Simulation summary

potassium yttrium silver oxide (KY2AgO4) (C2/m, no. 12), (010) in-plane biaxial strain of -0.8% by DFT (PBEsol) → computed lowest direct band-gap energy E_dir 2.496 eV
ordered Hf0.25Ti0.25Zr0.5O2 (I-42m, no. 121), (001) in-plane biaxial strain of +1.5% by DFT (PBEsol) → ε(0) 43.0